First-principles data

pair of neutral Ar and Tl atoms in vacuum, lowest potential curve found, separated-atom asymptote set to zero by scalar-relativistic CCSD(T) (remark: not checked against measurements; lacks spin-orbit coupling, which matters here) -> interaction energy at a separation of 2.8 Å 0.264 eV, interaction energy at a separation of 3 Å 0.101 eV, interaction energy at a separation of 3.25 Å 0.011 eV
pair of neutral Be and As atoms in vacuum, lowest potential curve found, separated-atom asymptote set to zero by scalar-relativistic Hartree-Fock (remark: not checked against measurements) -> interaction energy at a separation of 1.4 Å 6.827 eV, interaction energy at a separation of 1.5 Å 4.258 eV, interaction energy at a separation of 1.6 Å 2.562 eV, interaction energy at a separation of 1.8 Å 0.238 eV, interaction energy at a separation of 2 Å -0.647 eV
pair of neutral Se and Xe atoms in vacuum, lowest potential curve found, separated-atom asymptote set to zero by scalar-relativistic PBE0 (remark: not checked against measurements) -> interaction energy at a separation of 0.3 Å 10730.9 eV, interaction energy at a separation of 0.35 Å 7310.1 eV, interaction energy at a separation of 0.4 Å 5086.9 eV, interaction energy at a separation of 0.45 Å 3589.4 eV, interaction energy at a separation of 0.5 Å 2621.3 eV, interaction energy at a separation of 0.6 Å 1504.2 eV
an isolated pair of neutral N and Lu atoms, lowest electronic state found, relative to the separate atoms by scalar-relativistic ωB97M-V (remark: not checked against measurements) -> interaction energy at a separation of 1.1 Å 22.53 eV, interaction energy at a separation of 1.2 Å 11.86 eV, interaction energy at a separation of 1.3 Å 5.410 eV, interaction energy at a separation of 1.4 Å 1.453 eV, interaction energy at a separation of 1.5 Å -0.898 eV, interaction energy at a separation of 1.6 Å -2.239 eV
an isolated pair of neutral Zn and As atoms, lowest electronic state found, relative to the separate atoms by scalar-relativistic PBE0 (remark: not checked against measurements) -> interaction energy at a separation of 0.6 Å 866.4 eV, interaction energy at a separation of 0.7 Å 506.5 eV, interaction energy at a separation of 0.8 Å 296.2 eV, interaction energy at a separation of 0.9 Å 171.4 eV, interaction energy at a separation of 1 Å 102.7 eV, interaction energy at a separation of 1.1 Å 63.89 eV
an isolated pair of neutral H and Mn atoms, lowest electronic state found, relative to the separate atoms by scalar-relativistic PBE0 (remark: not checked against measurements) -> interaction energy at a separation of 0.6 Å 35.56 eV, interaction energy at a separation of 0.7 Å 20.57 eV, interaction energy at a separation of 0.8 Å 12.01 eV, interaction energy at a separation of 0.9 Å 6.769 eV, interaction energy at a separation of 1 Å 3.455 eV, interaction energy at a separation of 1.1 Å 1.345 eV
pair of neutral Li and I atoms in vacuum, lowest potential curve found, separated-atom asymptote set to zero by scalar-relativistic Hartree-Fock (remark: not checked against measurements) -> interaction energy at a separation of 0.1 Å 10571.0 eV, interaction energy at a separation of 0.125 Å 7313.9 eV, interaction energy at a separation of 0.15 Å 5351.7 eV, interaction energy at a separation of 0.2 Å 3184.8 eV, interaction energy at a separation of 0.25 Å 2027.1 eV, interaction energy at a separation of 0.3 Å 1346.5 eV
an isolated pair of neutral O and Ne atoms, lowest electronic state found, relative to the separate atoms by scalar-relativistic CCSD(T) (remark: not checked against measurements) -> interaction energy at a separation of 2.2 Å 0.142 eV, interaction energy at a separation of 2.4 Å 0.049 eV, interaction energy at a separation of 2.6 Å 0.013 eV
an isolated pair of neutral C and Br atoms, lowest electronic state found, relative to the separate atoms by scalar-relativistic ωB97M-V (remark: not checked against measurements) -> interaction energy at a separation of 0.125 Å 9937.1 eV, interaction energy at a separation of 0.15 Å 7158.9 eV, interaction energy at a separation of 0.2 Å 4100.6 eV, interaction energy at a separation of 0.25 Å 2613.9 eV, interaction energy at a separation of 0.3 Å 1791.7 eV, interaction energy at a separation of 0.35 Å 1245.8 eV
pair of neutral Mn and Nb atoms in vacuum, lowest potential curve found, separated-atom asymptote set to zero by scalar-relativistic CCSD(T) (remark: not checked against measurements; less sure, as one determinant describes the pair poorly) -> interaction energy at a separation of 1.1 Å 53.54 eV, interaction energy at a separation of 1.2 Å 29.53 eV, interaction energy at a separation of 1.3 Å 15.16 eV, interaction energy at a separation of 1.4 Å 6.762 eV, interaction energy at a separation of 1.5 Å 2.263 eV, interaction energy at a separation of 1.6 Å 0.260 eV
pair of neutral Ar and Ca atoms in vacuum, lowest potential curve found, separated-atom asymptote set to zero by scalar-relativistic LDA (remark: not checked against measurements) -> interaction energy at a separation of 3 Å 0.089 eV, interaction energy at a separation of 3.25 Å 0.027 eV, interaction energy at a separation of 3.5 Å -0.010 eV, interaction energy at a separation of 3.75 Å -0.029 eV, interaction energy at a separation of 4 Å -0.037 eV
an isolated pair of neutral Mn and Zn atoms, lowest electronic state found, relative to the separate atoms by scalar-relativistic CCSD(T) (remark: not checked against measurements) -> interaction energy at a separation of 2.4 Å 0.631 eV, interaction energy at a separation of 2.6 Å 0.301 eV, interaction energy at a separation of 2.8 Å 0.134 eV
pair of neutral Lu and Hf atoms in vacuum, lowest potential curve found, separated-atom asymptote set to zero by scalar-relativistic LDA (remark: not checked against measurements) -> interaction energy at a separation of 0.4 Å 9714.8 eV, interaction energy at a separation of 0.45 Å 6725.7 eV, interaction energy at a separation of 0.5 Å 4764.1 eV, interaction energy at a separation of 0.6 Å 2440.4 eV, interaction energy at a separation of 0.7 Å 1303.6 eV, interaction energy at a separation of 0.8 Å 732.2 eV
pair of neutral Br and Sb atoms in vacuum, lowest potential curve found, separated-atom asymptote set to zero by scalar-relativistic ωB97M-V (remark: not checked against measurements) -> interaction energy at a separation of 0.3 Å 10566.6 eV, interaction energy at a separation of 0.35 Å 7193.8 eV, interaction energy at a separation of 0.4 Å 5059.6 eV, interaction energy at a separation of 0.45 Å 3563.8 eV, interaction energy at a separation of 0.5 Å 2589.1 eV, interaction energy at a separation of 0.6 Å 1476.9 eV
an isolated pair of neutral Ni and Cu atoms, lowest electronic state found, relative to the separate atoms by scalar-relativistic Hartree-Fock (remark: not checked against measurements) -> interaction energy at a separation of 0.6 Å 651.5 eV, interaction energy at a separation of 0.7 Å 380.1 eV, interaction energy at a separation of 0.8 Å 230.8 eV, interaction energy at a separation of 0.9 Å 140.7 eV, interaction energy at a separation of 1 Å 87.06 eV, interaction energy at a separation of 1.1 Å 54.63 eV
pair of neutral Li and Ti atoms in vacuum, lowest potential curve found, separated-atom asymptote set to zero by scalar-relativistic CCSD(T) (remark: not checked against measurements) -> interaction energy at a separation of 0.3 Å 688.9 eV, interaction energy at a separation of 0.35 Å 474.7 eV, interaction energy at a separation of 0.4 Å 337.3 eV, interaction energy at a separation of 0.45 Å 247.2 eV, interaction energy at a separation of 0.5 Å 186.8 eV, interaction energy at a separation of 0.6 Å 114.1 eV